* NaMgInBr6 (P-31c): r²SCAN+rVV10 average Bader charge of Na 0.88 e, average Bader charge of Mg 1.71 e, average Bader charge of In 1.55 e, average Bader charge of Br -0.69 e
* Ca2MgAg (P4/mmm): r²SCAN average Bader charge of Ca 1.27 e, average Bader charge of Mg -0.92 e, average Bader charge of Ag -1.61 e
* C7H13N3O5 (P21): r²SCAN+rVV10 average Bader charge of C 0.56 e, average Bader charge of H 0.19 e, average Bader charge of O -1.16 e, average Bader charge of N -0.17 e
* V2MoSn (P4/mmm): r²SCAN average Bader charge of V 0.59 e, average Bader charge of Mo -0.51 e, average Bader charge of Sn -0.66 e
* Cr4Al3 (I4/mmm): r²SCAN average Bader charge of Cr -0.26 e, average Bader charge of Al 0.35 e
* Sc5GeS4 (I4/m): r²SCAN average Bader charge of Sc 1.64 e, average Bader charge of Ge -1.92 e, average Bader charge of S -1.57 e
* B1 LaP: r²SCAN+rVV10 average Bader charge of La 1.72 e, average Bader charge of P -1.72 e
* C10H10Cl5FeN2 (Ama2): r²SCAN+rVV10 average Bader charge of N -1.37 e, average Bader charge of H 0.23 e, average Bader charge of Fe 1.59 e, average Bader charge of C 0.20 e, average Bader charge of Cl -0.65 e
* C16H12CdCl2N4O2 (C2/c): r²SCAN+rVV10 average Bader charge of Cd 1.24 e, average Bader charge of C 0.38 e, average Bader charge of O -1.24 e, average Bader charge of N -1.35 e, average Bader charge of H 0.17 e, average Bader charge of Cl -0.67 e
* Ti5TaIn4 (P4/mmm): r²SCAN average Bader charge of Ti 0.88 e, average Bader charge of Ta -0.95 e, average Bader charge of In -0.87 e
* Ag6ZnGa8 (R-3): r²SCAN average Bader charge of Ag -0.24 e, average Bader charge of Zn 0.34 e, average Bader charge of Ga 0.13 e
* Mg3PtAu (Fmmm): r²SCAN average Bader charge of Mg 1.56 e, average Bader charge of Pt -2.72 e, average Bader charge of Au -1.95 e
* BaHg3Sb (I4mm): r²SCAN+rVV10 average Bader charge of Ba 1.37 e, average Bader charge of Hg -0.27 e, average Bader charge of Sb -0.56 e
* Sr3Ga3NbSi2O14 (P321): r²SCAN average Bader charge of Sr 1.68 e, average Bader charge of Ga 1.98 e, average Bader charge of Nb 2.92 e, average Bader charge of Si 3.30 e, average Bader charge of O -1.46 e
* KLaPo2 (R-3m): r²SCAN+rVV10 average Bader charge of K 0.79 e, average Bader charge of La 1.69 e, average Bader charge of Po -1.24 e
* TaFePt2 (P4/mmm): r²SCAN average Bader charge of Ta 1.55 e, average Bader charge of Fe 0.38 e, average Bader charge of Pt -0.96 e
* Bi3Se4Br (C2/m): r²SCAN+rVV10 average Bader charge of Bi 1.14 e, average Bader charge of Se -0.69 e, average Bader charge of Br -0.66 e
* Cs2RbPb2Cl7 (I4/mmm): r²SCAN+rVV10 average Bader charge of Cs 0.89 e, average Bader charge of Rb 0.91 e, average Bader charge of Pb 1.30 e, average Bader charge of Cl -0.76 e
* TaMnRuSn (F-43m): r²SCAN average Bader charge of Ta 1.13 e, average Bader charge of Mn -0.18 e, average Bader charge of Ru -1.18 e, average Bader charge of Sn 0.23 e
* Ti3Nb2Co2 (C2/m): r²SCAN average Bader charge of Ti 1.04 e, average Bader charge of Nb 0.10 e, average Bader charge of Co -1.66 e
* MnCoPtGa (F-43m): r²SCAN average Bader charge of Mn 0.81 e, average Bader charge of Co 0.01 e, average Bader charge of Pt -1.37 e, average Bader charge of Ga 0.55 e
* ScPd2Sb (Fm-3m): r²SCAN average Bader charge of Sc 1.61 e, average Bader charge of Pd -0.74 e, average Bader charge of Sb -0.13 e
* TiMn2Pt9 (P4/mmm): r²SCAN average Bader charge of Ti 1.70 e, average Bader charge of Mn 1.12 e, average Bader charge of Pt -0.44 e
* Zr4NS (I41md): r²SCAN average Bader charge of Zr 1.00 e, average Bader charge of N -2.02 e, average Bader charge of S -1.97 e